DFT results

r²SCAN+rVV10//rev-vdW-DF2 run on AlH2(acac) surface species on the (111) facet of Rh, acac: acetylacetonate (remark: the same calculation in rev-vdW-DF2 missed its lab check; some starts fell apart, so it may be short-lived; the slab's lower magnetic state isn't used) finished: adsorption energy (negative if bound) = -3.34 eV, formation energy (against Al(s), CH4(g), H2O(g) and H2(g)) = 1.58 eV
ωB97M-V//ωB97X-D3(BJ) run on gaseous HfCl2(OMe)2, name: dichlorodimethoxohafnium finished: O 2p share of the orbital emptied by vertical ionization = 68 %, H 1s share of the orbital emptied by vertical ionization = 13 %, Cl 3p share of the orbital emptied by vertical ionization = 10 %, C 2p share of the orbital emptied by vertical ionization = 7 %, root-mean-square radius of the orbital emptied by vertical ionization = 2.3 Å
r²SCAN+rVV10 run on amorphous Si4O5N2 network, one CO molecule, at one cell's lowest site, centred 2.69 Å from the nearest atom of the undisturbed glass, closest contact C to O 2.78 Å, at rest (remark: a learned potential made the glass; for the intact gas, which may also react with the glass) finished: harmonic wavenumber of the guest with the glass held still (highest mode) = 2140 cm-1, harmonic wavenumber of the guest with the glass held still (2nd highest mode) = 250 cm-1, harmonic wavenumber of the guest with the glass held still (3rd highest mode) = 180 cm-1, harmonic wavenumber of the guest with the glass held still (4th highest mode) = 130 cm-1, harmonic wavenumber of the guest with the glass held still (5th highest mode) = 90 cm-1, harmonic wavenumber of the guest with the glass held still (6th highest mode) = 40 cm-1
PBEsol ΔSCF on r²SCAN+rVV10 geometries run on 1 ML H(fcc)/Ru(0001), F atom (in C4HF6; bonded to C; F-C 1.34 Å; one of 4 alike) of reacted hexafluorobutadiene (turned into C4HF6 (with H from the slab, on Ru)), coverage 0.99 per nm² (remark: not checked against measurements; other products may be lower) finished: core-level F 1s binding-energy shift (relative to F bonded to C in gaseous C4F6, 1.31 Å from its heavy neighbour, after adding the adsorbate-free surface's work function) = -2.75 eV
r²SCAN-D4//ωB97X-D3(BJ) run on production of OH⁻ plus SO2F by dissociative attachment of a free electron to vapor-phase FSO3H, parent molecule: fluorosulfonic acid (remark: not checked against measurements) finished: thermochemical threshold energy at 0 K = 2.04 eV
PBEsol on HSE06 geometries run on monoclinic ZrO2, arsenic atom occupying a zirconium lattice site (AsZr), charge 0, spin 1/2, about C1 symmetry, nucleus: Zr with 7 O at 2.04 to 2.27 Å, 3.68 Å from the atom with the most spin (remark: this charge is never the stable one; the isotropic part is numerically unsure by about 3 MHz; the isotropic part lacks core polarization) finished: isotropic ⁹¹Zr hyperfine coupling a = -5.68 MHz
r²SCAN-D4//ωB97X-D3(BJ) run on vapor-phase CH2FCHF2 splitting into neutral CHF2 and CH2F fragments, parent molecule: 1,1,2-trifluoroethane (remark: not checked against measurements) finished: bond dissociation energy at 0 K = 3.63 eV
r²SCAN + one-dimensional multiphonon theory with HSE06 coupling run on wurtzite AlN (space group P63mc), Cd on Al's site, net spin 1 μB at charge 0 and 0 μB at charge -1 (remark: from an extrapolated curve; near or past the s-wave limit, so it only shows fast capture; such values missed their lab check badly, and real capture can be far faster) finished: direct multiphonon capture cross-section at 300 K (hole capture at charge -1) = 2.8e-13 cm²
ωB97M-V//r²SCAN+rVV10 run on trisilylamine adsorbed on bare monoclinic HfO2(-111), coverage 0.76 per nm², intact (remark: not checked against measurements; at best metastable, as a reacted form is lower in r2SCAN+rVV10) finished: adsorption energy (negative if bound) = -1.98 eV
harmonic transition-state theory on RPBE//rev-vdW-DF2 run on reaction Al(CH3)3I* + TaI4* → Al(CH3)2I* + Ta(CH3)I4* on the Al-terminated Al3Ta(110) surface (remark: only an estimate, as no saddle converged; further bonds break past the saddle) finished: log10 of the forward rate constant in s⁻¹ (200 °C, per site at unit coverages) = -4.4, log10 of the forward rate constant in s⁻¹ (300 °C, per site at unit coverages) = -1.5, log10 of the forward rate constant in s⁻¹ (400 °C, per site at unit coverages) = 0.4, log10 of the backward rate constant in s⁻¹ (300 °C, per site at unit coverages) = 5.9
RPA@PBEsol//r²SCAN+rVV10 run on HCl adsorbed on Si(111), with one F on each top Si atom, coverage 0.87 per nm², intact (remark: not checked against measurements; an idealized termination) finished: adsorption energy (negative if bound) = -0.07 eV
r²SCAN run on amorphous In2O3, O atom (bonded to 4 In; 3.80 Å from the defect) (the lower in shift of 2 such) at interstitial H (charge -1; as a hydroxyl; nearest metals In at 2.9 Å, In at 2.9 Å, In at 2.9 Å, In at 3.0 Å and In at 3.0 Å) (remark: not checked against measurements; a learned potential made the glass; it may ionize in a larger cell; metals trap two of the electrons, and in HSE06 such forms are almost never as stable as charge +1; includes a lasting rearrangement of the glass; without the cell's charged background, about 0.2 eV higher per unit of positive charge; with the core hole its sign may differ) finished: initial-state O 1s binding-energy shift (relative to its element's mean in the defect-free film) = 0.32 eV, initial-state O 1s binding-energy shift (relative to the same atom without the defect) = -0.10 eV
DFT-LDA run on Pca2₁ Hf0.5Zr0.5O2 with 6.25% Ce on the cation sites, (111) film at -1% biaxial strain, one quasi-random Hf15Zr15Ce2O64 cell, uniform polarization reversal with oxygen crossing the cation planes, through Pbcm (remark: the same calculation in r2SCAN+rVV10 missed its lab check; real films switch at far lower fields) finished: intrinsic coercive field from the path's steepest slope (forward) = 18.1 MV/cm, intrinsic coercive field from the path's steepest slope (backward) = 17.4 MV/cm
r²SCAN+rVV10 run on N2 adsorbed on a bare GaN(10-10) slab, coverage 1.01 per nm², intact finished: deformation energy of the surface = 0.01 eV, deformation energy of the adsorbate = 0.00 eV, interaction energy of the deformed adsorbate and surface = -0.29 eV, nonlocal dispersion term of the adsorption energy = -0.11 eV, zero-point energy change on adsorption = 0.03 eV, highest harmonic wavenumber of the adsorbate = 2422 cm-1
RPBE//rev-vdW-DF2 run on the reaction CH3CH* → CH3C* + H* on Al/Co-terminated CoAl(110) finished: activation barrier from the adsorbed reactant = 0.01 eV
PBE0-D3(BJ)//ωB97X-D3(BJ) run on bimolecular gas-phase exchange AlH(CH3)2 + SiH2Cl2 → Al(CH3)2Cl + SiH3Cl (remark: not checked against measurements) finished: reaction enthalpy at 298 K = -78.2 kJ/mol